compound; space group; method; remark; result
AgSc5S8; F-43m; r²SCAN; signs depend on the cell's orientation; Pockels coefficient (r41) -0.64 pm/V
magnesium monosulfide; R3m; r²SCAN; signs depend on the cell's orientation; "Pockels coefficient (r33) 1.30 pm/V; Pockels coefficient (r13) -0.31 pm/V; Pockels coefficient (r51) -0.24 pm/V; Pockels coefficient (r22) 0.05 pm/V"
CuAu-ordered InAlAs2; P-4m2; r2SCAN and r2SCAN+rVV10; signs depend on the cell's orientation; "Pockels coefficient (r51) 1.89 pm/V; Pockels coefficient (r13) 1.49 pm/V"
MgZnTe2; P-4m2; r2SCAN and r2SCAN+rVV10; signs depend on the cell's orientation; "Pockels coefficient (r13) 2.67 pm/V; Pockels coefficient (r51) 2.45 pm/V"